Calculations on C24H27NO6 in P1 with r2SCAN+rVV10 yield a bulk elastic modulus of 13 GPa. With r2SCAN meta-GGA, we obtain for Al3 Ca3 Ni1 Si2 in P$\bar{6}$2m, no. 189 a bulk elastic modulus of 73 GPa. With r2SCAN meta-GGA, we obtain for ordered LaZn$_2$Ga$_{1.5}$Al$_{0.5}$ in P$\bar{4}$m2, no. 115 an imaginary part of the interband dielectric function at 0.5 eV of 33, an imaginary part of the interband dielectric function at 0.75 eV of 29, an imaginary part of the interband dielectric function at 1 eV of 30, an imaginary part of the interband dielectric function at 1.25 eV of 27, an imaginary part of the interband dielectric function at 1.5 eV of 24 and an imaginary part of the interband dielectric function at 2 eV of 25. Calculations on As2 O7 Pd2 in C2/m, no. 12 with r2SCAN meta-GGA yield a ΔH$_f$ of -0.90 eV atom⁻¹.